Simulation summary

Al2NP (space group P3m1), at 3 GPa; HSEsol; calculated band gap: 0.20 eV